Simulation summary

Formula & Symmetry & System & Theory & Remark & Result \\
\hline
tetragonal Sr2TiNbO6 & P4/mmm & - & r²SCAN & doubtful: it includes the strain energy of another functional's geometry & E_form -3.27 eV per atom \\
Mg2CdZn2O5 & R3m & -2% uniaxial strain along [11-20] & SevenNet-0+D3(BJ) (machine-learned potential) & - & average volume per atom 12.8 Å3/atom \\
cubic strontium titanate & - & -1.5% biaxial strain in the (111) plane & GGA-PBE & - & direction-averaged hole mass mh (harmonic mean) 1.149 m_0; strain energy per atom 6.334 meV atom⁻¹; avg. in-plane stress (+ = tension) -5.608 GPa \\
trigonal Pb2SnSe2Te & P3m1 & at 1.5 GPa & PET-MAD-S 1.6 (machine-learned potential) & - & average volume per atom 29.7 Å3/atom \\
hexagonal cesium telluride (Cs2Te) & P6_3/mmc & - & GGA-PBEsol & - & average volume per atom 46.0 Å3/atom \\
trigonal CoCu2 & P-3m1 & - & MACE-MPA-0 (machine-learned potential) & - & bulk modulus B0 150 GPa \\
trigonal Ga3PAs2 & P3m1 & +1.5% biaxial strain in the (0001) plane, other dimensions held & GW (G0W0@PBEsol) & - & theoretical minimum direct band gap 0.923 eV \\
orthorhombic Si2C3 & Imma & at 9 GPa & rev-vdW-DF2 & doubtful: the k-mesh, or the interpolation on it, may be too coarse & D(E) averaged from about 0.2 eV below to about 0.2 eV above EF 0.233 states/eV per atom \\